formula	space group	functional	average distance d_avg from Hf to the 3 nearest atoms [Å]
Ti3HfN2	Imma	DFT-r2SCAN	2.174
TiHf7N4	Imm2	DFT-r2SCAN	2.228